Computed values

A free-standing 2.05 nm diameter [100] nanowire of TaP (I41md) (70 atoms per repeat, as Ta35P35, 300 K, current along the wire) was studied in PBEsol on rescaled r2SCAN geometries (remark: not checked against measurements; partly reconstructed from the ideal cut; the k-mesh may miscount a channel), where its ballistic conductance equals 8.70 G₀, its conductance per unit cross-section in the ballistic limit equals 0.206 ×10¹⁵ S/m², its area-normalized ballistic conductance relative to bulk equals 4.04, its conductivity relative to bulk at the same constant relaxation time equals 1.12 and its percentage of ballistic conductance from the spin channel that dominates transport equals 54 %.
A free-standing 1.02 nm diameter [100] nanowire of HfN (Fm-3m) (32 atoms per repeat, as Hf16N16, 300 K, current along the wire) was studied in r2SCAN meta-GGA (remark: not checked against measurements), where its conductance in the ballistic limit (Fermi energy shifted by -0.2 eV) equals 9.03 G₀, its conductance in the ballistic limit (Fermi energy shifted by -0.1 eV) equals 8.96 G₀, its conductance in the ballistic limit (Fermi energy shifted by +0.1 eV) equals 10.3 G₀ and its conductance in the ballistic limit (Fermi energy shifted by +0.2 eV) equals 11.8 G₀.
Within RPBE on rescaled r2SCAN geometries, a suspended 0.74 nm diameter [100]-oriented nanowire of TaN (Fm$\bar{3}$m, #225) (18 atoms per repeat, as Ta9N9, 300 K, current along the wire) (remark: not checked against measurements) is found to have a ballistic conductance of 5.99 G₀, a conductance per unit cross-section in the ballistic limit of 1.05 ×10¹⁵ S/m², an area-normalized ballistic conductance relative to bulk of 0.722 and a conductivity relative to bulk at the same constant relaxation time of 0.579.
Within r2SCAN meta-GGA, a free-standing 1.91 nm diameter [2-1-10] nanowire of MoP (P-6m2) (64 atoms per repeat, as Mo32P32, 300 K, current along the wire) (remark: not checked against measurements; magnetic here, unlike the bulk, perhaps spuriously) is found to have a conductance in the ballistic limit (Fermi energy shifted by -0.2 eV) of 14.8 G₀, a conductance in the ballistic limit (Fermi energy shifted by -0.1 eV) of 14.8 G₀, a conductance in the ballistic limit (Fermi energy shifted by +0.1 eV) of 16.4 G₀ and a conductance in the ballistic limit (Fermi energy shifted by +0.2 eV) of 16.2 G₀.